First-principles data

Compound  Space group  System  Method  Remark  Result
alpha-Al2O3  R-3c  Se on O's site, charge +1, spin 1/2, about C2 symmetry, nucleus: O with 4 Al at 1.83 to 1.98 Å, 2.92 Å from the atom with the most spin, mean of 2 alike  r²SCAN on HSE06 geometries  this charge is never the stable one  ¹⁷O NQCC -2.48 MHz; net unpaired spin inside the atomic Voronoi polyhedron 0.013 electrons
HfO₄Si  I4₁/amd, tetragonal  vanadium incorporated on the Hf sublattice, charge 0, spin 1/2, about D2d symmetry, nucleus: O with 1 Si at 1.63 Å and 2 Hf at 2.12 to 2.26 Å, 4.33 Å from the atom with the most spin, mean of 8 alike  HSE  the sign means little, as η is near 1  ¹⁷O NQCC -2.90 MHz; asymmetry parameter η 0.91